First-principles data

crystal	method	shortest adsorbate-to-substrate O–Pt bond distance [Å]	longest C–H bond in the adsorbed species [Å]	d(C–C) in the adsorbate [Å]	intra-adsorbate C–O bond length [Å]	intra-adsorbate O–H bond length [Å]
CH3CH2OH adsorbed on the Pt (111) facet	rev-vdW-DF2	2.32	1.11	1.51	1.46	0.98